Calculated properties

Calculations on Ti on Si's site next to interstitial O in 4H-SiC [P63mc] (4H polytype, charge +1, spin 1/2, on the quasi-cubic site of Si, about Cs symmetry, nucleus: Ti with 1 O at 1.93 Å and 5 C at 1.97 to 2.83 Å, part of the defect, 2.35 Å from the atom with the most spin) with r2SCAN on HSE06 geometries yield a Voronoi spin population of the atom of 0.130 electrons.
Calculations on the (La(Hf) + Ta(Hf)) complex in ferroelectric orthorhombic HfO2 (charge -1, spin 1/2, about C1 symmetry, nucleus: Hf with 7 O at 2.04 to 2.23 Å, 3.5 Å from the atom with the most spin) with r2SCAN on HSE06 geometries (remark: the electron may be partly the host's own) yield a Voronoi spin population of the atom of 0.006 electrons.